Compound  Space group  System  Method  Remark  m_e* [m_0]
tetragonal lithium zinc oxide (Li10Zn4O9)  No. 137  -  SG4  -  0.49
La5AgS8  I-4  -0.8% biaxial strain in the (100) plane  r²SCAN  -  0.79
monoclinic C10H10F6ClN2P  No. 12  +1.5% shear strain between [100] and [010]  r2SCAN+rVV10  doubtful  3.23
monoclinic ordered Ta1.5Nb0.5O5  No. 8  -  GLLB-SC  doubtful  0.60
cubic strontium aluminum niobium oxide (Sr2AlNbO6)  No. 225  +2.25% biaxial strain in the (111) plane  HISS  doubtful: the result may have an error that comes from the set-up or the analysis  0.89
C6H6N4O2  P-1  -1% biaxial strain in the (100) plane  rVV10  doubtful  3.04
vacancy-ordered double perovskite Cs2TeBr6  No. 225  +1.5% uniaxial strain along [001]  HSE06  -  0.49
MgTa2O6  P42/mnm  -3% biaxial strain in the (001) plane  r²SCAN  -  1.38
rhombohedral strontium bismuth iodide (Sr2BiI)  No. 166  -  MN12-L  -  0.25
monoclinic C6H8Cl2N2Pd  No. 13  -  BEEF-vdW  -  1.77
BaAl2TiO6  P4/mmm  -  PBEsol  -  0.92
monoclinic titanium platinum selenide (TiPt2Se6)  No. 12  -  r2SCAN+rVV10  doubtful  0.43
ZrPtS4  P2/m  +1% uniaxial strain along [001], other dimensions held  rVV10  -  0.44
rhombohedral HgAl4As4S  No. 160  -  PBEsol  -  0.11
rhombohedral CsBrF6  No. 166  +3% uniaxial strain along [0001], other dimensions held  PBEsol  doubtful  2.79
tetragonal MgCdBeZnS4  No. 82  -  PBEsol  -  0.23
BaGa2PbO6  R-3  -  PBEsol  -  0.37
NbReTe4  Pmmn  -  rev-vdW-DF2  -  0.85
monoclinic magnesium zinc chloride (MgZn2Cl6)  No. 12  -2.25% biaxial strain in the (001) plane, other dimensions held  r2SCAN+rVV10  doubtful  0.79
tetragonal CuGa2PS2  No. 119  -  AM05  -  0.13
monoclinic RbTaP2O8  No. 12  +1.5% uniaxial strain along [001], other dimensions held  HSE06  doubtful  1.11
rhombohedral Pb3CdS2Se2  No. 160  -  r2SCAN+rVV10  doubtful  0.18
monoclinic aluminum tantalum niobium oxide (Al2TaNbO8)  No. 8  -  PBEsol  -  1.42
hexagonal CaCdPH  No. 186  -2% biaxial strain in the (0001) plane  LDA  -  0.44